DFT results

GaInZr4 [#12] by DFT-r2SCAN → mean distance from the Zr site to its 12 nearest neighbours 3.141 Å